| Compound | Case | Functional | Remark | Result |
|---|---|---|---|---|
| amorphous Zn2SiO4 | reaction Zn-O + HCl → Zn-Cl + H-O of one molecule with one Zn-O bond, at one 2 Å bond picked as typical, with the attacked Zn bonded to 5 O, and the leaving O to 4 Zn at angles of 87°, 119° and 126° to the bond | r²SCAN+rVV10 | a learned potential made the glass | computed Γ-point band gap of the cell before the molecule is introduced 2.75 eV |
| amorphous CaMgSi2O6 | reaction Mg-O + NH3 → Mg-NH2 + H-O of one molecule with one Mg-O bond, at one 1.97 Å bond picked for a low product, with the attacked Mg bonded to 4 O, and the leaving O to 1 Si and 2 Mg at angles of 112° and 125° to the bond | PBE0-D3(BJ) on r²SCAN+rVV10 geometries | a learned potential made the glass | computed Γ-point band gap of the cell before the molecule is introduced 6.39 eV; computed Γ-point band gap of the supercell in the pre-reaction complex 6.44 eV |
| HfSiO₄ glass | reaction Si-O + HCl → Si-Cl + H-O of one molecule with one Si-O bond, single site picked for low TS energy, d(Si–O) = 1.61 Å, attacked Si coordination 4 O, leaving O coordination 1 Si + 1 Hf, ∠Si–O–Hf = 109° | PBE0-D3(BJ) on r²SCAN+rVV10 geometries | a learned potential made the glass; the molecule splits at another bond first; the attacked bond doesn't fully break | computed Γ-point band gap of the product supercell 6.87 eV |
| amorphous La2Hf2O7 | reaction La-O + NH3 → La-NH2 + H-O of one molecule with one La-O bond, at one 2.43 Å bond picked for a low transition state, with the attacked La bonded to 5 O, and the leaving O to 1 Hf and 2 La at angles of 118° and 129° to the bond | r²SCAN+rVV10 | a learned potential made the glass | computed Γ-point band gap of the cell before the molecule is introduced 4.23 eV; computed Γ-point band gap of the supercell in the pre-reaction complex 4.16 eV |
| hydrogenated amorphous carbon with 36 atomic percent hydrogen (simulated as C₉₆H₅₄) | reaction C=C + HCl → C(Cl)-CH of one molecule with one C=C bond, at one 1.34 Å bond picked for a low transition state, with the attacked C bonded to 3 C, and the double bond's other C to 1 H and 2 C at angles of 110° and 126° to the bond | PBE0-D3(BJ) on r²SCAN+rVV10 geometries | the glass is a bond-switching model | computed Γ-point band gap of the cell before the molecule is introduced 4.30 eV; computed Γ-point band gap of the supercell in the pre-reaction complex 4.30 eV; computed Eg(Γ) at the transition state 2.46 eV; computed Γ-point band gap of the product supercell 4.29 eV |
| Al₃O₃N glass | reaction Al-O + NH3 → Al-NH2 + H-O of one molecule with one Al-O bond, one typical site, r(Al–O) = 1.77 Å, CN of attacked Al = 3 O + 1 N, CN of leaving O = 3 Al, θ(Al–O–Al) = 112°, 114° from the reacting bond | PBE0-D3(BJ) on r²SCAN+rVV10 geometries | a learned potential made the glass | computed Γ-point band gap of the cell before the molecule is introduced 5.61 eV; computed Γ-point band gap of the supercell in the pre-reaction complex 5.69 eV |
| amorphous InGaZnO4 | reaction Ga-O + HCl → Ga-Cl + H-O of one molecule with one Ga-O bond, at one 1.87 Å bond picked as typical, with the attacked Ga bonded to 5 O, and the leaving O to 1 Ga, 2 Zn and 1 In at angles of 103°, 106° and 131° to the bond | PBE0-D3(BJ) on r²SCAN+rVV10 geometries | a learned potential made the glass; the molecule falls apart with no barrier; the attacked bond doesn't fully break | computed Γ-point band gap of the product supercell 3.03 eV |
| a-Si:H with 10 at.% H (H₁₂Si₁₀₈ model) | reaction Si-H + NH3 → Si-NH2 + H2 of one molecule with one Si-H bond, one bond, 1.5 Å, low-TS site, attacked Si: H 1.50 Å, Si 2.35 Å, Si 2.36 Å, Si 2.38 Å, leaving H: 1 Si | PBE0-D3(BJ) on r²SCAN+rVV10 geometries | a learned potential made the glass | computed Γ-point band gap of the cell before the molecule is introduced 2.23 eV; computed Γ-point band gap of the supercell in the pre-reaction complex 2.08 eV; computed Γ-point band gap of the product supercell 2.23 eV |
| Si₄O₅N₂ glass | reaction Si-N + HCl → Si-Cl + H-N of one molecule with one Si-N bond, one representative 1.73 Å bond, attacked Si coordinated by 2 O and 2 N, leaving N by 3 Si at 107° and 129° to that bond | r²SCAN+rVV10 | a learned potential made the glass | computed Γ-point band gap of the cell before the molecule is introduced 4.91 eV; computed Γ-point band gap of the supercell in the pre-reaction complex 4.92 eV |
| amorphous Ta3N5 | reaction Ta-N + CH3OH → Ta-OCH3 + H-N of one molecule with one Ta-N bond, at one 2.2 Å bond picked as typical, with the attacked Ta bonded to 6 N, and the leaving N to 4 Ta at angles of 97°, 112° and 122° to the bond | PBE0-D3(BJ) on r²SCAN+rVV10 geometries | a learned potential made the glass | computed Γ-point band gap of the cell before the molecule is introduced 2.97 eV |
| amorphous Nb2O5 | reaction Nb-O + H2S → Nb-SH + H-O of one molecule with one Nb-O bond, at one 1.83 Å bond picked for a low product, with the attacked Nb bonded to 5 O, and the leaving O to 2 Nb at an angle of 109° to the bond | PBE0-D3(BJ) on r²SCAN+rVV10 geometries | a learned potential made the glass; the attacked bond doesn't fully break | computed Eg(Γ) at the transition state 4.66 eV; computed Γ-point band gap of the product supercell 4.16 eV |
| amorphous SiBCN with 8 at.% H (Si₂₈B₂₄N₅₄C₈H₁₀ model) | reaction B-C + CH3OH → B-OCH3 + H-C of one molecule with one B-C bond, at one B–C bond (1.64 Å) chosen for its low-lying transition state, where the attacked B has 1 N and 2 C neighbors and the leaving C has 2 B and 2 Si, at 91°, 117° and 121° to the bond | r²SCAN+rVV10 | the glass is a bond-switching model; this glass's gap and easiest reactions may be those of defects; the molecule splits at another bond first | computed Γ-point band gap of the product supercell 2.17 eV |
| La₂Si₂O₇ glass | reaction Si-O + HF → Si-F + H-O of one molecule with one Si-O bond, for cleavage of one typical Si–O bond of length 1.6 Å, Si center bound to 4 O, departing O bound to 1 Si and 2 La, angles at O of 124° and 134° to the bond | PBE0-D3(BJ) on r²SCAN+rVV10 geometries | a learned potential made the glass; the molecule splits at another bond first | computed Γ-point band gap of the product supercell 6.61 eV |
| Si-rich hydrogenated amorphous silicon nitride (a-SiN:H, 13 at.% H, Si₅₂N₅₆H₁₆ supercell) | reaction Si-N + HCl → Si-Cl + H-N of one molecule with one Si-N bond, one representative 1.75 Å bond, attacked Si coordinated by 1 H and 3 N, leaving N by 3 Si at 108° and 133° to that bond | PBE0-D3(BJ) on r²SCAN+rVV10 geometries | the glass is a bond-switching model | computed Γ-point band gap of the cell before the molecule is introduced 4.08 eV; computed Γ-point band gap of the supercell in the pre-reaction complex 4.05 eV; computed Γ-point band gap of the product supercell 4.06 eV |